Simulation summary

According to r2SCAN+DMFT at 600 K with a fixed double counting, paramagnetic, rhombohedral VTa$_2$C$_2$ (No. 166) has a charge gap of the paramagnetic DMFT solution of 0.0 eV, a DMFT quasiparticle mass enhancement m*/m$_b$ of 1.10, a Sommerfeld coefficient γ per formula unit from DMFT of 4.0 mJ/(mol K²), a largest DMFT instantaneous on-site magnetic moment (z component) of 1.73 Bohr magnetons and a largest dynamically screened local magnetic moment along a single axis in the paramagnetic phase (DMFT) of 0.06 Bohr magnetons. According to r2SCAN meta-GGA, Al3O4 (C2/m) has an average volume per atom of 10.2 Å^3/atom. According to r2SCAN meta-GGA, monoclinic W$_3$Ge (No. 12) (no spin) has an average volume per atom of 15.7 Å^3/atom. According to r2SCAN meta-GGA, cubic Sn$_6$ZnTi (No. 225) has a total magnetic moment per atom of 0.00 Bohr magnetons per atom. According to r2SCAN meta-GGA, monoclinic W$_2$In$_2$O$_5$ (No. 12) has a total magnetic moment per atom of 0.02 Bohr magnetons per atom. At the the learned potential PET-MAD, at its own relaxed structure and not DFT's level, monoclinic IrYB (No. 14) shows a mean atomic volume of the MLFF-optimized structure of 17.23 Å^3/atom, a MLIP formation energy (MLIP-relaxed structures) of -0.830 eV/atom and a MLIP energy above competing phases (MLIP-relaxed structures) of -6 meV per atom. According to r2SCAN+U, orthorhombic NiMg$_2$CuO$_4$ (No. 74) has a site magnetic moment (max.) of 1.69 Bohr magnetons, a magnetisation μ$_{0M}$ of 0.47 T and an energy of the lowest non-ferromagnetic order relative to the ferromagnetic state of 2 meV per magnetic atom. At the r2SCAN meta-GGA level, monoclinic SrInO$_4$N (No. 14) shows a mass density of 4.80 g/cm³, an energy relative to competing phases of 85 meV per atom and a cohesive energy per atom of 4.57 eV/atom. According to r2SCAN+rVV10, orthorhombic BiLiS$_2$ (No. 62) has a mass density of 5.37 g/cm³ and a cohesive energy per atom of 3.39 eV/atom. According to r2SCAN+U+rVV10, Tl4BaCu3O6 (C2/m) has an E$_f$ of -0.91 eV/atom. According to PBEsol+DMFT at 600 K with a fixed double counting, rhombohedral Pd$_2$Ni$_3$ (No. 166) (double counting: fixed, bands: pbesol, kelvin: 600) has a magnetic-ion contribution to the states at the poorer edge of the DMFT gap (0 if there is no gap or a wide band sets it) of 0.00 %. At the r2SCAN+U level, Sr2TiTaO6 (P21/c) shows an E$_f$ of -3.41 eV/atom. At the r2SCAN meta-GGA level, CsRuO4Cl (F-43m) (no spin) shows an average volume per atom of 20.2 Å^3/atom. At the r2SCAN+rVV10 level, trigonal Cu$_3$Ti$_3$Sb$_4$ (No. 156) shows an average volume per atom of 19.5 Å^3/atom. According to r2SCAN meta-GGA, orthorhombic RuScN (No. 72) has an average volume per atom of 12.2 Å^3/atom. At the PBEsol+DMFT at 600 K with a fixed double counting level, rhombohedral Cu$_8$CrTi$_{15}$O$_4$ (No. 166) (double counting: fixed, bands: pbesol, kelvin: 600) shows a magnetic-ion contribution to the states at the poorer edge of the DMFT gap (0 if there is no gap or a wide band sets it) of 0.00 %. At the r2SCAN+U level, trigonal In$_2$Ni$_2$O$_5$ (No. 164) shows a site magnetic moment (max.) of 1.69 Bohr magnetons, a magnetisation μ$_{0M}$ of 0.00 T and an energy of the lowest non-ferromagnetic order relative to the ferromagnetic state of -46 meV per magnetic atom. At the r2SCAN meta-GGA level, the (10$\bar{1}$1) surface of rhombohedral OsTiBiO$_6$ (No. 146) (remark: perhaps lowered by a distortion) shows a surface energy γ of 0.90 J m-2. According to r2SCAN+rVV10, monoclinic Ge$_2$TeS$_6$ (No. 3) has a mass density of 3.36 g/cm³, an energy relative to competing phases of 57 meV per atom and a cohesive energy per atom of 3.44 eV/atom. At the r2SCAN meta-GGA level, orthorhombic ZrCuO$_3$ (No. 62) shows an E$_f$ of -2.40 eV/atom. At the r2SCAN meta-GGA level, hexagonal NiV$_2$Sb$_2$ (No. 187) shows a site magnetic moment (max.) of 2.12 Bohr magnetons, a magnetisation μ$_{0M}$ of 0.00 T, a magnitude of the spin polarisation P at the Fermi energy of 0.00 % and an energy of the lowest non-ferromagnetic order relative to the ferromagnetic state of -183 meV per magnetic atom. At the r2SCAN+U+rVV10 level, trigonal MnGeTeO$_6$ (No. 149) shows a site magnetic moment (max.) of 4.34 Bohr magnetons, a magnetisation μ$_{0M}$ of 0.00 T and an energy of the lowest non-ferromagnetic order relative to the ferromagnetic state of -7 meV per magnetic atom. At the r2SCAN+U+rVV10 level, tetragonal MoCs$_3$F$_8$ (No. 121) (remark: the magnetic order is undecided) shows a total magnetic moment per atom of 0.08 Bohr magnetons per atom. At the r2SCAN meta-GGA level, cubic Os$_4$Co$_3$KO$_{12}$ (No. 204) shows an average volume per atom of 10.4 Å^3/atom. According to r2SCAN+rVV10, the (001) surface of tetragonal SnMgAg$_2$Se$_4$ (No. 121) has a surface energy γ of 0.34 J m-2. According to r2SCAN meta-GGA, tetragonal ordered Ta$_{0.5}$Nb$_{0.5}$Mn$_2$Sn (No. 123) has a site magnetic moment (max.) of 3.43 Bohr magnetons, a magnetisation μ$_{0M}$ of 0.96 T, a magnitude of the spin polarisation P at the Fermi energy of 32 % and an energy of the lowest non-ferromagnetic order relative to the ferromagnetic state of 174 meV per magnetic atom. According to r2SCAN meta-GGA, monoclinic HfAlBO$_5$ (No. 12) has a theoretical direct band gap of 5.57 eV. At the r2SCAN meta-GGA level, monoclinic TcLiO$_4$ (No. 14) shows a bulk modulus B$_0$ of 26 GPa. According to r2SCAN meta-GGA, tetragonal MnMo$_2$Y (No. 139) has a mass density of 7.48 g/cm³, an energy relative to competing phases of 239 meV per atom, a cohesive energy per atom of 4.45 eV/atom and a Fermi-level density of states of 0.73 per eV per atom. According to r2SCAN meta-GGA, AgTeOF5 (P-1) has a mass density of 4.82 g/cm³, an energy relative to competing phases of 8 meV per atom and a cohesive energy per atom of 3.27 eV/atom. According to r2SCAN+U, the (10$\bar{1}$) surface of monoclinic Al$_4$FeNaO$_8$ (No. 10) has a valence band maximum below the vacuum level of 5.66 eV. At the r2SCAN meta-GGA level, monoclinic ReSc$_2$ (No. 12) shows an average volume per atom of 19.8 Å^3/atom.